Calculated properties

crystal & symmetry & method & remark & calculated band-gap energy [eV] \\
\hline
ZrNpLiSe$_{4}$ & #74 & HSE06 & - & 0.4 \\
BaPtGeSi2 & I4mm & HSE06 & - & 0.0 \\
Mn3GeN & Pm-3m & r²SCAN & - & 0.0 \\
UTeS & #62 & HSE06 & - & 0.4 \\
In$_{3}$YTm$_{2}$Te$_{6}$ & #12 & HSE06 & 4f levels left out & 0.2 \\
SnMnSr$_{2}$O$_{6}$ & #225 & HSE06 & - & 2.1 \\
SrCa3Si2 & Pmc21 & HSE06 & - & 0.8 \\
Y2AsSe & P4/mmm & r²SCAN & - & 0.0 \\
Cr$_{2}$Ba$_{2}$TlF$_{11}$ & #139 & HSE06 & - & 5.9 \\
Cs4MnBr6 & R-3c & r2SCAN+U+rVV10 & - & 4.0 \\
PdCu6Ge2 & Immm & HSE06 & - & 0.0 \\
CuPd$_{4}$Sc$_{5}$ & #123 & r²SCAN & - & 0.0 \\